non-crystalline In-Ga oxide of metal composition In:Ga = 1:2, O atom (bonded to 2 In and 1 Ga; 3.40 Å from the defect) at an O vacancy (charge 0; the missing O was bonded to 2 In and 2 Ga; nearest metals In at 1.8 Å, Ga at 2.1 Å, Ga at 2.1 Å, In at 2.6 Å and Ga at 3.3 Å) / r2SCAN meta-GGA (remark: not checked against measurements; a learned potential made the glass; with the core hole its sign may differ) / initial-state O 1s binding-energy shift (relative to its element's mean in the defect-free film): 0.02 eV / initial-state O 1s binding-energy shift (relative to the same atom without the defect): 0.23 eV